Calculated properties

Calculations on gaseous SiFClBrI (name: bromochlorofluoroiodosilane) with binary-encounter-Bethe (BEB) theory on Hartree-Fock orbitals with an ωB97M-V threshold (remark: not checked against measurements) yield an electron-impact ionisation rate coefficient for Maxwellian electrons at kT = 2 eV of 3.5e-16 m³/s, an electron-impact ionisation rate coefficient for Maxwellian electrons at kT = 3 eV of 3.1e-15 m³/s, an electron-impact ionisation rate coefficient for Maxwellian electrons at kT = 5 eV of 2.1e-14 m³/s and an electron-impact ionisation rate coefficient for Maxwellian electrons at kT = 10 eV of 1.1e-13 m³/s.
With ωB97X-D3(BJ), we obtain for gaseous Hf(NEt2) (name: (diethylamido)hafnium) a Hirshfeld atomic charge of Hf of 0.12 e, a Hirshfeld partial charge on the diethylamino group of -0.12 e, an integrated spin density on the Hf atom (Hirshfeld partitioning) of 0.98 and a Hirshfeld spin on the diethylamide ligand of 0.02.
With r2SCAN, we obtain for Sb-substituted 4H-SiC (P63mc, 6.25% of Si atoms replaced, dopant density 3.0×10²¹ cm⁻³) (periodic array of neutral dopants, site beside 4 C (quasi-cubic), at the undoped r2SCAN lattice, site symmetry 3m) (remark: not checked against measurements; another form is close in energy, and other methods may prefer it) a c-axis lattice strain upon cell relaxation of 1.046 %, a relative change in lattice parameter perpendicular to c at zero stress of 1.007 %, a Δa/a per unit doping concentration of 3.37 Å³ and a calculated energy gap change attributable purely to doping-induced lattice strain of 0.000 eV.
Calculations on Cu2Lu (Imma, #74) (r2SCAN-optimized geometry with lattice parameters a < b < c) with HSE06 + Boltzmann transport with a constant mean free path (remark: the same calculation in r2SCAN missed its lab check) yield a single-band carrier concentration at 295 K from the absolute value of the mean RH of 12.9 ×10²² cm⁻³ and a 295 K Hall mobility per nm of MFP of 0.422 cm²/(V s).